DFT results

r2SCAN with HSE06 band edges predicts that an oxygen vacancy (V(O)) in triclinic O12Y4Zr3 in #2 (site 2i at 0.17 0.43 0.57) (remark: further charges may be stable) has an E(−/2−) - E_VBM of 5.10 eV and an E_CBM - E(−/2−) of 0.73 eV.
hybrid DFT (HSE06) gives barium substituting for potassium (Ba(K)) in beta-BH4K an E(+/0) - E_VBM of 6.31 eV and a donor ionization energy (+/0) of 1.09 eV.
hybrid DFT (HSE06) predicts that V on Sn's site in Er3CuSnS7 in P63 (remark: 4f levels left out) has an E(+/0) - E_VBM of 0.42 eV, a donor ionization energy (+/0) of 2.06 eV, an acceptor ionization energy (0/−) of 0.94 eV, an E_CBM - E(0/−) of 1.55 eV, an E(−/3−) - E_VBM of 2.30 eV and an E_CBM - E(−/3−) of 0.18 eV.
DFT (r2SCAN) predicts that the hafnium-zinc pair (Hf(In)–Zn(Ga)) in monoclinic GaInO4Zn in #10 (an ordered alloy) has an E(+/0) - E_VBM of -0.09 eV.